- Nb5Si4 (P41212): r2SCAN states at the Fermi level per eV per atom of its element (Nb 4d) 0.90, states at the Fermi level per eV per atom of its element (Si 3p) 0.11
- NiMo5V6 (Immm): r2SCAN states at the Fermi level per eV per atom of its element (V 3d) 0.55, states at the Fermi level per eV per atom of its element (Mo 4d) 0.38, states at the Fermi level per eV per atom of its element (Ni 3d) 0.61
- Ir2RhHf4 (R-3m): r2SCAN states at the Fermi level per eV per atom of its element (Hf 5d) 0.64, states at the Fermi level per eV per atom of its element (Rh 4d) 0.73, states at the Fermi level per eV per atom of its element (Ir 5d) 0.23
- La4Sb2AsSe (P2/m): r2SCAN+rVV10 states at the Fermi level per eV per atom of its element (La 5d) 0.42, states at the Fermi level per eV per atom of its element (La 4f) 0.064, states at the Fermi level per eV per atom of its element (Sb 5s) 0.001, states at the Fermi level per eV per atom of its element (Sb 5p) 0.078, states at the Fermi level per eV per atom of its element (As 4s) 0.002, states at the Fermi level per eV per atom of its element (As 4p) 0.064
- Pd4S (tetrapalladium sulfide) (P-421c): r2SCAN states at the Fermi level per eV per atom of its element (Pd 4d) 0.45, states at the Fermi level per eV per atom of its element (S 3p) 0.39
- Ga4LaBa (Immm): r2SCAN states at the Fermi level per eV per atom of its element (Ba 5d) 0.56, states at the Fermi level per eV per atom of its element (La 5d) 0.75, states at the Fermi level per eV per atom of its element (La 4f) 0.069, states at the Fermi level per eV per atom of its element (Ga 4s) 0.010, states at the Fermi level per eV per atom of its element (Ga 4p) 0.39
- Nb4ZnGa (P4/mcc): r2SCAN states at the Fermi level per eV per atom of its element (Nb 4d) 0.85, states at the Fermi level per eV per atom of its element (Zn 3d) 0.034, states at the Fermi level per eV per atom of its element (Ga 4s) 0.013, states at the Fermi level per eV per atom of its element (Ga 4p) 0.13
- GaCo3Sm3 (Cmcm): r2SCAN states at the Fermi level per eV per atom of its element (Sm 5d) 0.59, states at the Fermi level per eV per atom of its element (Co 3d) 0.58, states at the Fermi level per eV per atom of its element (Ga 4s) 0.034, states at the Fermi level per eV per atom of its element (Ga 4p) 0.53
- Chevrel-phase Mo6PbSe8: r2SCAN states at the Fermi level per eV per atom of its element (Pb 6s) 0.008, states at the Fermi level per eV per atom of its element (Pb 6p) 0.20, states at the Fermi level per eV per atom of its element (Mo 4d) 0.73, states at the Fermi level per eV per atom of its element (Se 4p) 0.28
- Mn3SrGe2 (P63/mmc): r2SCAN states at the Fermi level per eV per atom of its element (Sr 4d) 0.28, states at the Fermi level per eV per atom of its element (Mn 3d) 0.34, states at the Fermi level per eV per atom of its element (Ge 4s) 0.011, states at the Fermi level per eV per atom of its element (Ge 4p) 0.23
- Ru2NdGe2 (I4/mmm): r2SCAN states at the Fermi level per eV per atom of its element (Nd 5d) 0.50, states at the Fermi level per eV per atom of its element (Ru 4d) 0.51, states at the Fermi level per eV per atom of its element (Ge 4s) 0.027, states at the Fermi level per eV per atom of its element (Ge 4p) 0.17
- Sr3Au4Zn2 (C2/m): r2SCAN states at the Fermi level per eV per atom of its element (Sr 4d) 0.53, states at the Fermi level per eV per atom of its element (Au 5d) 0.046, states at the Fermi level per eV per atom of its element (Zn 3d) 0.005
- NiSc3Y3Te2 (P-62m): r2SCAN states at the Fermi level per eV per atom of its element (Y 4d) 1.01, states at the Fermi level per eV per atom of its element (Sc 3d) 1.49, states at the Fermi level per eV per atom of its element (Ni 3d) 0.65, states at the Fermi level per eV per atom of its element (Te 5s) 0.006, states at the Fermi level per eV per atom of its element (Te 5p) 0.059
- Bi3Rh4La2 (Cmce): r2SCAN states at the Fermi level per eV per atom of its element (La 5d) 0.49, states at the Fermi level per eV per atom of its element (La 4f) 0.071, states at the Fermi level per eV per atom of its element (Rh 4d) 0.68, states at the Fermi level per eV per atom of its element (Bi 6s) 0.045, states at the Fermi level per eV per atom of its element (Bi 6p) 0.39
- Be8CoTi3 (R3m): r2SCAN states at the Fermi level per eV per atom of its element (Ti 3d) 0.12, states at the Fermi level per eV per atom of its element (Co 3d) 0.072
- RhNiSrGe2 (P4/nmm): r2SCAN states at the Fermi level per eV per atom of its element (Sr 4d) 0.35, states at the Fermi level per eV per atom of its element (Rh 4d) 0.26, states at the Fermi level per eV per atom of its element (Ni 3d) 0.54, states at the Fermi level per eV per atom of its element (Ge 4s) 0.038, states at the Fermi level per eV per atom of its element (Ge 4p) 0.35